Crystal, System, measured, Method, Result
rocksalt LaS, (001) in-plane biaxial strain of +3%, -, DFT-PBEsol, "resistivity times mean free path, ρλ (in the basal plane) 12.19 10⁻¹⁶ Ω m²; resistivity times mean free path, ρλ (along c) 10.53 10⁻¹⁶ Ω m²; energy relative to the unstrained cell 29.49 meV/atom; mean in-plane stress, positive in tension 5.891 GPa"
rocksalt RbCl, pressurized to 2 GPa, "RbCl (Fm-3m) at ambient pressure: a = 6.54 Å, density = 2.8222 g/cm³ (single crystal, 222 K)", DFT-PBEsol, lattice constant a 6.338 Å; density 3.155 g/cm³; mean distance to the nearest neighbour 3.169 Å; shortest distance from Rb to its first shell of neighbours 3.169 Å; longest distance from Rb to its first shell of neighbours 3.169 Å; change in volume -9.053 %